Computed values

r2SCAN+U gives Pb2V3O9 (Cc) an enthalpy of formation of -2.17 eV per atom.